First-principles data

crystal	symmetry	system	theory	remark	result
tetragonal Hf<sub>2</sub>AgCu	P4mm	(110) surface plane, t<sub>film</sub> = 9.4 Å	r2SCAN meta-GGA	-	mean nearest-neighbor separation 2.730 angstrom; separation of the film's two opposite outermost atomic planes 7.184 angstrom; shortest nearest-neighbor distance 2.615 angstrom
tetragonal Rb<sub>2</sub>TiCl<sub>4</sub>Br<sub>2</sub>	I4/mmm	(100) surface plane, t<sub>film</sub> = 10.7 Å	DFT-LDA	-	calculated bandgap energy 1.78 eV
monoclinic Co<sub>4</sub>Si<sub>3</sub>Ge	Cm	-	DFT (PBEsol)	-	V/N 11.9 Å³ per atom
monoclinic Zr<sub>2</sub>Mo<sub>3</sub>Ge<sub>4</sub>	P2<sub>1</sub>/c	-	vdW-DF2	-	electronic DOS in a window of about ±0.4 eV centered on the Fermi energy 0.678 states/eV per atom
tetragonal Ge<sub>3</sub>Si<sub>2</sub>	I-4m2	neutral missing Si atom (v<sub>Si</sub>) (site 1 of 2), 30-atom cell, Ge-rich growth conditions	HSE06 hybrid DFT	doubtful: it includes the strain energy of another functional's geometry	E<sub>f</sub> 3.41 eV
Pt3Ir2Co	Cmmm	-	DFT (PBEsol)	-	electronic DOS in a window of about ±0.4 eV centered on the Fermi energy 1.367 states/eV per atom; spin polarisation near the Fermi level -8.16 %; maximum local spin moment 1.868 μB
monoclinic MgCd<sub>4</sub>Se<sub>2</sub>Te<sub>3</sub>	Cm	(010) surface plane, t<sub>film</sub> = 6.7 Å	r2SCAN+rVV10	-	EA 3.72 eV
La2Pt4PdGa3	C222	Ge substituting for Ga (8-fold site), 1 in 9	r2SCAN meta-GGA	doubtful: the cells may differ in a second way, such as a distortion that only some of them made, so their differences needn't come from the stated change	substitution energy E<sub>sub</sub> -0.08 eV
Ca2SCl2	R-3m	-	HSE06+D3	-	V/N 26.2 Å³ per atom
IrB3	P-6m2	(11-20) surface, 4.4 Å film	DFT (PBEsol)	-	workfunction 5.37 eV
V2ZnN	P63/mmc	neutral N-on-Zn antisite, 32-atom cell	DFT (PBEsol)	-	electronic DOS in a window of about ±0.4 eV centered on the Fermi energy 0.635 states/eV per atom
cubic TaMoFe<sub>4</sub>	F-43m	substitutional W impurity at the Mo site (W<sub>Mo</sub>), on 1 of 4 sublattice sites	mBEEF	-	electronic DOS in a window of about ±0.4 eV centered on the Fermi energy 0.956 states/eV per atom; spin polarisation near the Fermi level 5.44 %; M<sub>tot</sub> per cell 37.83 μB; maximum local spin moment 2.427 μB
CaAl2B2O7	R-3c	-	MACE-MPA-0 (machine-learned potential)	-	formation energy per atom -3.03 eV atom⁻¹
D024 TiPt<sub>3</sub>	-	substitutional Lu impurity at the Ti site (Lu<sub>Ti</sub>) (site 2 of 2), on 1 of 8 sublattice sites	AM05	-	electronic DOS in a window of about ±0.4 eV centered on the Fermi energy 0.487 states/eV per atom
monoclinic Ag<sub>2</sub>Cu<sub>2</sub>TeO<sub>6</sub>	C2/m	(010) surface plane, t<sub>film</sub> = 8.8 Å	HSE06 hybrid DFT	not the ground state	calculated bandgap energy 2.11 eV
manganese carbonate	P2/c	-	HSE06 hybrid DFT	not the ground state	net magnetization 1.00 μ_B/atom